Compound & Symmetry & Case & Functional & Result \\
\hline
Fe4NaSb12 & P4/mmm, #123 & - & r2SCAN meta-GGA & energy of formation 0.1 eV per atom \\
PtYB & Pbca, #61 & - & r2SCAN meta-GGA & density 9.17 g/cm³; cohesive energy 6.15 eV/atom; states at Fermi level 0.284 per eV per atom \\
VGa2CoTe6 & C2/m, #12 & - & r2SCAN+rVV10 & calculated band gap 0.0 eV \\
Zr3AlN5 & C2/m, #12 & - & r2SCAN meta-GGA & density 5.36 g/cm³; energy above competing phases 36 meV/atom; cohesive energy 6.69 eV/atom \\
silicon monoxide (SiO) & C2, #5 & - & r2SCAN meta-GGA & volume 15 Å³ per atom \\
Be6Os3Fe8Y2 & R-3m, #166 & - & r2SCAN meta-GGA & energy of formation -0.1 eV per atom \\
FeCsO2 & Pna21, #33 & - & r2SCAN+U & bulk modulus 40 GPa \\
chalcopyrite AgInS2 & I-42d & (211) surface & r2SCAN+rVV10 & surface energy 0.7 J/m² \\